| formula | symmetry | theory | absorptive part ε_2 of the interband dielectric function averaged from 800 to 2500 nm |
|---|---|---|---|
| ZrTi₃Sb₂P₂ | P3m1 | r2SCAN meta-GGA | 35 |